Within DFT (PBEsol), Fe3CoNi8 (Cmmm) is found to have a N(E) within ~0.4 eV of E_F of 0.834 states/eV per atom, a degree of spin polarisation around E_F of -57.62 % and a highest spin magnetic moment among all atomic sites of 2.794 μB. Within TM, PdAuAl2 (Fm-3m) is found to have a N(E) within ~0.4 eV of E_F of 0.214 states/eV per atom and a total-energy difference E − E_P-3m1 of -198.7 meV/atom. V2Pt3S6Se4 (P3m1) (same cell size and shape as Nb2Pt3S6Se4) was studied in r2SCAN+D3(BJ), where its N(E) within ~0.4 eV of E_F equals 0.355 states/eV per atom, its degree of spin polarisation around E_F equals 71.83 % and its highest spin magnetic moment among all atomic sites equals 1.448 μB. Within DFT (PBEsol), Zr4FeGa (P4/mcc) is found to have a N(E) within ~0.4 eV of E_F of 1.276 states/eV per atom. Within HISS, Au8Zn2Mg (C2/m) is found to have a N(E) within ~0.4 eV of E_F of 0.205 states/eV per atom. Within DFT (PBEsol), AuIn2 (Pnma) ((010)-plane biaxial strain: +2%) (remark: doubtful) is found to have a N(E) within ~0.4 eV of E_F of 0.385 states/eV per atom and an E_strain of 4.183 meV/atom. Within mBEEF, KHf2PbO6 (C2/c) is found to have a N(E) within ~0.4 eV of E_F of 0.213 states/eV per atom. Tl2PbSe3 (P-1) (same cell size and shape as Tl2GeSe3) was studied in optB88-vdW, where its N(E) within ~0.4 eV of E_F equals 0.280 states/eV per atom. Within DFT (r2SCAN), NpNi2Sn2 (I4/mmm) is found to have a N(E) within ~0.4 eV of E_F of 0.861 states/eV per atom and a highest spin magnetic moment among all atomic sites of 4.003 μB. Within DFT (r2SCAN), Cu3SbS4 (Amm2) (atomic ordering with Imm2 symmetry) (remark: doubtful: a label or description may not fit the structure that was computed) is found to have a N(E) within ~0.4 eV of E_F of 0.502 states/eV per atom and a ΔE relative to the P-43m configuration of 56.91 meV/atom. Within TM, MnGe2 (P4/mmm) (moments aligned ferromagnetically) is found to have a N(E) within ~0.4 eV of E_F of 0.450 states/eV per atom, a degree of spin polarisation around E_F of -42.72 % and a highest spin magnetic moment among all atomic sites of 0.858 μB. TiV3Cr8 (P-4m2) was studied in MN15-L, where its N(E) within ~0.4 eV of E_F equals 0.915 states/eV per atom. Within vdW-DF, PtSSe (P3m1) ((0001)-plane biaxial strain: +3%) is found to have a N(E) within ~0.4 eV of E_F of 0.211 states/eV per atom. Within DFT (r2SCAN), KRuO3 (Pm-3m) is found to have a N(E) within ~0.4 eV of E_F of 0.730 states/eV per atom. Within DFT (r2SCAN), SrMg2SnGe (I4mm) (remark: doubtful: the average over energy may be far from the value at the Fermi level itself, and can even change the other way) is found to have a N(E) within ~0.4 eV of E_F of 0.306 states/eV per atom. Within SCAN+rVV10, Sr8AuN4 (R-3m) (+3.6% shear strain between [11-20] and [0001]) is found to have a N(E) within ~0.4 eV of E_F of 0.243 states/eV per atom.